{"formula": "HfZrO₄", "sg": "Pc", "case": "germanium at the hafnium position, spin magnetic moments of 1 and 0 μB in charge states +1 and 0, respectively", "xc": "HSE06 + one-dimensional multiphonon theory", "remark": "the host also self-traps holes; from an extrapolated curve; such values missed their lab check badly, and real capture can be far faster", "hole capture cross-section σ_p at 300 K via direct multiphonon emission, defect charge q = 0 before capture [cm²]": 4e-15, "hole capture cross-section σ_p at 150 K via direct multiphonon emission, defect charge q = 0 before capture [cm²]": 2.8e-15, "hole capture cross-section σ_p at 450 K via direct multiphonon emission, defect charge q = 0 before capture [cm²]": 4.8e-15, "hole trapping coefficient at 300 K via direct multiphonon emission, trap charge state 0 prior to capture [cm³/s]": 3e-08, "apparent activation energy E_σ for hole capture at charge 0, from the cross-section near 300 K [eV]": 0.01}